Simulation summary

Task: estimate the r²SCAN result for GaSc₄Se₂S [P2/m].
Answer: Sc 3d orbital occupancy per atom 1.9, barycentre of the filled part of the Sc 3d band referenced to the Fermi energy -2.85 eV, Ga 4s orbital occupancy per atom 1.3, barycentre of the filled part of the Ga 4s band referenced to the Fermi energy -6.40 eV, Ga 4p orbital occupancy per atom 2.7 and barycentre of the filled part of the Ga 4p band referenced to the Fermi energy -1.59 eV

Q: What does r²SCAN give for AgY₅ [P4/mmm]?
A: The Y 4d orbital occupancy per atom is 2.1, the barycentre of the filled part of the Y 4d band referenced to the Fermi energy is -1.00 eV, the Ag 4d orbital occupancy per atom is 9.7 and the barycentre of the filled part of the Ag 4d band referenced to the Fermi energy is -5.13 eV.

Task: estimate the r²SCAN result for Ga₂Ag₇Ba₂ [C2/m].
Answer: Ga 4p orbital occupancy per atom 2.8 and barycentre of the filled part of the Ga 4p band referenced to the Fermi energy -2.39 eV

Task: estimate the r²SCAN result for Pt₄HfLa₂Si₃ [P4̄m2].
Answer: Pt 5d orbital occupancy per atom 8.9, barycentre of the filled part of the Pt 5d band referenced to the Fermi energy -4.22 eV, Si 3p orbital occupancy per atom 2.9 and barycentre of the filled part of the Si 3p band referenced to the Fermi energy -3.81 eV

Task: estimate the r²SCAN result for PuYAs₂ [R3̄m].
Answer: As 4p orbital occupancy per atom 3.8 and barycentre of the filled part of the As 4p band referenced to the Fermi energy -2.26 eV

Task: estimate the r²SCAN result for barium aluminum tantalate (Ba₂AlTaO₆) [R3̄m].
Answer: O 2p orbital occupancy per atom 5.1 and O 2p-band center vs. VBM (occupied states) -2.26 eV

Task: estimate the r²SCAN result for WTa₅ [Cmmm].
Answer: Ta 5d orbital occupancy per atom 4.0, barycentre of the filled part of the Ta 5d band referenced to the Fermi energy -1.85 eV, W 5d orbital occupancy per atom 5.0 and barycentre of the filled part of the W 5d band referenced to the Fermi energy -1.97 eV

Q: What does r²SCAN give for Pu₃YNa₄S₈ [R3̄m]?
A: The Y 4d orbital occupancy per atom is 1.7, the Pu 6d orbital occupancy per atom is 2.0, the Pu 5f orbital occupancy per atom is 5.3, the Pu 5f-band center vs. VBM (occupied states) is -0.71 eV, the S 3p orbital occupancy per atom is 4.8 and the S 3p-band center vs. VBM (occupied states) is -2.96 eV.

Q: What does r2SCAN+rVV10 give for Na5AuSe12 [P21]?
A: The Au 5d orbital occupancy per atom is 9.4, the Au 5d-band center vs. VBM (occupied states) is -4.53 eV, the Se 4p orbital occupancy per atom is 4.4 and the Se 4p-band center vs. VBM (occupied states) is -2.71 eV.

Task: estimate the r2SCAN+rVV10 result for Na2CaP2S6·8H2O [C2/c].
Answer: S 3p orbital occupancy per atom 4.6 and S 3p-band center vs. VBM (occupied states) -1.60 eV

Task: estimate the r²SCAN result for NbTiMnSe₄ [P1].
Answer: Se 4p orbital occupancy per atom 4.6 and barycentre of the filled part of the Se 4p band referenced to the Fermi energy -3.78 eV

Q: What does r²SCAN give for In7Sn3Bi2 [P2/m]?
A: The In 5s orbital occupancy per atom is 1.3, the barycentre of the filled part of the In 5s band referenced to the Fermi energy is -4.75 eV, the In 5p orbital occupancy per atom is 1.7, the barycentre of the filled part of the In 5p band referenced to the Fermi energy is -3.49 eV, the Sn 5s orbital occupancy per atom is 1.6 and the barycentre of the filled part of the Sn 5s band referenced to the Fermi energy is -6.60 eV.